Calculated properties

Sr2Cu2ZrSe5 (C2/m) was studied in a fit to the RPA's screening (on r2SCAN's bands), where its inverse range of the screening equals 1.24 Å⁻¹.
LaInS3 (Pnma) was studied in a fit to the RPA's screening (on r2SCAN's bands), where its inverse range of the screening equals 1.32 Å⁻¹.
Mg4ZnO5 (I4/m) was studied in a fit to the RPA's screening (on r2SCAN's bands), where its inverse range of the screening equals 1.47 Å⁻¹.
Li2ZnS2 (P3m1) was studied in a fit to the RPA's screening (on r2SCAN's bands), where its inverse range of the screening equals 1.25 Å⁻¹.
In5As3Se3 (Pmm2) was studied in a fit to the RPA's screening (on r2SCAN's bands), where its inverse range of the screening equals 1.14 Å⁻¹.
Within a fit to the RPA's screening (on r2SCAN's bands), phenacite-type Ge3N4 is found to have an inverse range of the screening of 1.38 Å⁻¹.
Within a fit to the RPA's screening (on r2SCAN's bands), In2MoO6 (P4_2/mnm) is found to have an inverse range of the screening of 1.37 Å⁻¹.
SrAl2As2O7 (R32) was studied in a fit to the RPA's screening (on r2SCAN's bands), where its inverse range of the screening equals 1.31 Å⁻¹.